Computed values

We ran DFT-r2SCAN on HgGaF6 (P-1) and found that its effective density of valence states at 300 K is 7.1e+20 per cm³, its distance to the next valence band of its spin is 0.10 eV and its distance to the valence top of the other spin is 0.02 eV.
When orthorhombic CrSn2F11 (#45) is calculated with r²SCAN+U, the effective density of valence states at 300 K is 8.7e+20 per cm³, the distance to the next valence band of its spin is 0.00 eV and the distance to the valence top of the other spin is 1.21 eV.
We ran r²SCAN+U on rhombohedral NiSb3(PO4)6 (#146) and found that its effective density of valence states at 300 K is 1.9e+21 per cm³, its distance to the next valence band of its spin is 0.00 eV and its distance to the valence top of the other spin is 0.01 eV.
When triclinic C24H20Cl2CuN4O4 (#2) is calculated with r²SCAN+rVV10, the effective density of valence states at 300 K is 6.7e+20 per cm³, the distance to the next valence band of its spin is 0.44 eV and the distance to the valence top of the other spin is 0.17 eV.
When monoclinic Tl2MnCl5 (#8) is calculated with r²SCAN+U+rVV10, the effective density of valence states at 300 K is 6.5e+19 per cm³, the distance to the next valence band of its spin is 0.46 eV and the distance to the valence top of the other spin is 0.58 eV.
We ran r²SCAN+U on triclinic Ca2MgCr2O8·2H2O (#2) and found that its effective density of valence states at 300 K is 4e+20 per cm³, its distance to the next valence band of its spin is 0.00 eV and its distance to the valence top of the other spin is 2.18 eV.
When Rb2TaBr6 (Fm-3m) is calculated with r²SCAN+rVV10, the effective density of valence states at 300 K is 3.4e+20 per cm³, the distance to the next valence band of its spin is 2.25 eV and the distance to the valence top of the other spin is 2.23 eV.
We ran r²SCAN+U on Ba2AgNi3F12 (C2/m) and found that its effective density of valence states at 300 K is 2.2e+20 per cm³, its distance to the next valence band of its spin is 0.00 eV and its distance to the valence top of the other spin is 0.06 eV.
When tetragonal K2SrPuF8 (#119) is calculated with DFT-r2SCAN, the effective density of valence states at 300 K is 1.5e+21 per cm³, the distance to the next valence band of its spin is 0.14 eV and the distance to the valence top of the other spin is 1.90 eV.
We ran DFT-r2SCAN on monoclinic LiBa3Pu2O9 (#8) and found that its effective density of valence states at 300 K is 5.3e+20 per cm³, its distance to the next valence band of its spin is 0.00 eV and its distance to the valence top of the other spin is 0.11 eV.
When monoclinic K3Ni2O4 (#11) is calculated with r²SCAN+U, the effective density of valence states at 300 K is 4.4e+20 per cm³, the distance to the next valence band of its spin is 0.00 eV and the distance to the valence top of the other spin is 0.04 eV.
We ran DFT-r2SCAN on triclinic SrBi7Ti6O24 (#1) and found that its effective density of valence states at 300 K is 5.9e+19 per cm³, its distance to the next valence band of its spin is 0.08 eV and its distance to the valence top of the other spin is 0.08 eV.
We ran DFT-r2SCAN on monoclinic CaPu(PO4)2 (#12) and found that its effective density of valence states at 300 K is 3.5e+20 per cm³, its distance to the next valence band of its spin is 0.00 eV and its distance to the valence top of the other spin is 0.20 eV.
When orthorhombic Sr2US4 (#55) is calculated with r²SCAN+rVV10, the effective density of valence states at 300 K is 2.6e+20 per cm³, the distance to the next valence band of its spin is 0.00 eV and the distance to the valence top of the other spin is 1.57 eV.
We ran r²SCAN+U on cubic K2SrNi(NO2)6 (#202) and found that its effective density of valence states at 300 K is 8.4e+20 per cm³, its distance to the next valence band of its spin is 0.00 eV and its distance to the valence top of the other spin is 0.98 eV.
We ran r²SCAN+U on BaMnWO6 (P312) and found that its effective density of valence states at 300 K is 1.2e+20 per cm³, its distance to the next valence band of its spin is 0.27 eV and its distance to the valence top of the other spin is 0.15 eV.